Calculated properties

PBE run on VTaO4 (space group Cmmm), -0.5% biaxial strain in the (100) plane finished: electronic DOS in a window of about ±0.2 eV centered on the Fermi energy = 0.504 states/eV per atom, near-EF spin polarization = 92.74 %, maximum atom-resolved spin moment = 1.739 μ_B, E(ε) − E(0) = 0.914 meV atom⁻¹, average in-plane stress (tensile positive) = -2.415 GPa
PBEsol run on Heusler MnCo2Sb (remark: doubtful) finished: electronic DOS in a window of about ±0.2 eV centered on the Fermi energy = 0.553 states/eV per atom, near-EF spin polarization = -18.25 %
LDA (VWN) run on orthorhombic Cr2MnPt3Ni2 (space group Cmmm) (remark: not the ground state) finished: electronic DOS in a window of about ±0.2 eV centered on the Fermi energy = 1.497 states/eV per atom, near-EF spin polarization = 22.20 %, maximum atom-resolved spin moment = 2.393 μ_B
PBEsol run on Cd3PSb (space group Pmm2), +1% biaxial strain in the (001) plane, other dimensions held finished: electronic DOS in a window of about ±0.2 eV centered on the Fermi energy = 0.190 states/eV per atom, E(ε) − E(0) = 1.352 meV atom⁻¹, average in-plane stress (tensile positive) = 1.086 GPa
PBEsol run on hexagonal Zr3C (space group P6322) finished: electronic DOS in a window of about ±0.2 eV centered on the Fermi energy = 0.970 states/eV per atom
PBEsol run on trigonal CoMnTe2 (space group P-3m1) (remark: doubtful) finished: electronic DOS in a window of about ±0.2 eV centered on the Fermi energy = 0.777 states/eV per atom, near-EF spin polarization = -9.19 %
SCAN run on trigonal Cu2MgSnS4 (space group P-3m1) finished: electronic DOS in a window of about ±0.2 eV centered on the Fermi energy = 0.622 states/eV per atom
r²SCAN run on WTiSi2 (space group Pmm2), +2% biaxial strain in the (001) plane finished: electronic DOS in a window of about ±0.2 eV centered on the Fermi energy = 0.359 states/eV per atom, Fermi-surface average of vF = 6.546 10⁵ m/s, average in-plane stress (tensile positive) = 6.043 GPa
r²SCAN run on hexagonal MoReTe4 (space group P-6m2) finished: electronic DOS in a window of about ±0.2 eV centered on the Fermi energy = 0.313 states/eV per atom, near-EF spin polarization = 79.09 %, maximum atom-resolved spin moment = 0.902 μ_B
optB88-vdW run on tetragonal LaIrSi3 (space group I4mm) finished: electronic DOS in a window of about ±0.2 eV centered on the Fermi energy = 0.314 states/eV per atom
PBE run on trigonal Re2Cr (space group P-3m1), -2.4% (10-10) biaxial strain finished: electronic DOS in a window of about ±0.2 eV centered on the Fermi energy = 1.148 states/eV per atom, E(ε) − E(0) = 28.53 meV atom⁻¹, average in-plane stress (tensile positive) = -13.65 GPa
rev-vdW-DF2 run on trigonal WTaSTe3 (space group P3m1), pressure: 6 GPa finished: electronic DOS in a window of about ±0.2 eV centered on the Fermi energy = 0.841 states/eV per atom
PBE+D3(BJ) run on NbSSe (space group R3m) finished: electronic DOS in a window of about ±0.2 eV centered on the Fermi energy = 0.887 states/eV per atom, Fermi-surface average of vF = 2.314 10⁵ m/s
r²SCAN run on orthorhombic ZrTiMo2Si4 (space group Pmm2) finished: electronic DOS in a window of about ±0.2 eV centered on the Fermi energy = 0.565 states/eV per atom
r²SCAN run on monoclinic TaW2Mo2 (space group C2/m), biaxially strained by +1.6% in the (001) plane, cell otherwise fixed finished: electronic DOS in a window of about ±0.2 eV centered on the Fermi energy = 0.416 states/eV per atom, E(ε) − E(0) = 15.16 meV atom⁻¹, average in-plane stress (tensile positive) = 9.277 GPa
RPBE run on trigonal FeCoNi (space group P3m1), [0001]–[1-100] shear strain: +2.4% finished: electronic DOS in a window of about ±0.2 eV centered on the Fermi energy = 1.193 states/eV per atom, Fermi-surface average of vF = 2.493 10⁵ m/s, near-EF spin polarization = -72.73 %, maximum atom-resolved spin moment = 2.565 μ_B